Computed values

At the RPBE level, an ordinary bond between two Si atoms near the SiO₂/Si(001) boundary in model 3 (1.6 Å into the Si from interface 1, total charge 0, reaction: Si-Si + H2O → Si-OH + H-Si) (remark: one path at one site in one model; may include a change elsewhere in the stack; not checked against measurements) shows an Ea,fwd of 2.95 eV, an activation energy of the reverse reaction of 3.08 eV and a reaction energy, ΔE of -0.13 eV.